Zn6S3SeTe2 [Pmm2] / MACE-MPA-0 (machine-learned potential) / softest optical mode frequency at q = 0 (negative if unstable) 34.07 1/cm
strontium calcium titanium oxide Sr2CaTi2O7 [I4mm], +2.25% biaxial strain in the (100) plane, other dimensions held / DFT-PBE / electron band mass 0.64 m₀
lead zirconium tin oxide Pb2ZrSnO6 [Pmm2] / DFT-PBEsol / unit-cell edge length a 4.126 Å / b-axis lattice constant 5.797 Å / c-axis lattice parameter 5.902 Å / calculated density 8.472 g cm⁻³ / mean NN distance 2.105 Å
α-PbO2-type ZnF2 / HSE06@PBE / calculated VBM–CBM gap 6.18 eV [expt.: ZnF2 (P42/mnm): band gap = 7.0 eV]